The Si recoil in ordered Si0.5Ge0.5 [F-43m] (bonded to 4 Ge, 144-atom cell at 0 K, kicked about 3° off [111], 3° from pointing at a bonded neighbour, on a line that passes 0.1 Å from the Ge atom 2.4 Å ahead, one trajectory after a recoil of 15.7 eV) was studied in r2SCAN molecular dynamics, where its kinetic energy of the struck atom (at 37.57 fs) equals 4.10 eV, its kinetic energy of the struck atom (at 55.49 fs) equals 3.18 eV, its kinetic energy of the struck atom (at 84.36 fs) equals 0.86 eV, its kinetic energy of the struck atom (at 123.77 fs) equals 0.52 eV, its kinetic energy of the struck atom (at 185.4 fs) equals 3.15 eV and its kinetic energy of the struck atom (at 278.72 fs) equals 0.28 eV.
The Si recoil in silicon nitride (β-Si3N4 structure, bonded to 4 N, 182-atom cell at 0 K, kicked along [-0.9 -0.1 1 -0.09], 56° from pointing at a bonded neighbour, on a line that passes 1.3 Å from the N atom 3.0 Å ahead, one trajectory after a recoil of 81 eV) was studied in r2SCAN molecular dynamics, where its kinetic energy of the struck atom (at 3.35 fs) equals 73.08 eV, its kinetic energy of the struck atom (at 4.82 fs) equals 68.91 eV, its kinetic energy of the struck atom (at 7.38 fs) equals 61.84 eV, its kinetic energy of the struck atom (at 11.22 fs) equals 46.83 eV, its kinetic energy of the struck atom (at 16.23 fs) equals 43.46 eV and its kinetic energy of the struck atom (at 24.22 fs) equals 30.23 eV.
Within r2SCAN molecular dynamics, the As recoil in gallium(III) arsenide [F-43m] (bonded to 4 Ga, 144-atom cell at 0 K, kicked along [0.32 -0.48 1], 26° from pointing at a bonded neighbour, on a line that passes 1.1 Å from the Ga atom 2.2 Å ahead, one trajectory after a recoil of 17.2 eV) is found to have a kinetic energy of the struck atom (at 59.69 fs) of 2.35 eV, a kinetic energy of the struck atom (at 90.6 fs) of 0.39 eV, a kinetic energy of the struck atom (at 137.38 fs) of 0.07 eV, a kinetic energy of the struck atom (at 204.88 fs) of 0.04 eV, a kinetic energy of the struck atom (at 302.38 fs) of 0.10 eV and a kinetic energy of the struck atom (at 452.38 fs) of 0.47 eV.